Computed values

Calculations on a Si atom (bonded to 3 O at 1.61 to 1.64 Å and 1 N at 1.74 Å; 4.3 Å into the amorphous SiO2 from the interface) in a stack of nitrided SiO2 on (110) silicon with PBEsol ΔSCF on HSE06 geometries (remark: atoms' shifts narrowly missed their lab check; one small model of the interface; the frozen core made Si's shifts 12% too large in test molecules; includes this model's interface dipole) yield a Si 2p core-electron binding energy shift (ΔCEBE), with the average inside the silicon set to zero of 3.36 eV, an initial-state contribution to the Si 2p core-level shift relative to the mean line inside the Si of 1.34 eV and a Si 2p binding-energy shift due to final-state effects (reference: average line inside the silicon) of 2.02 eV.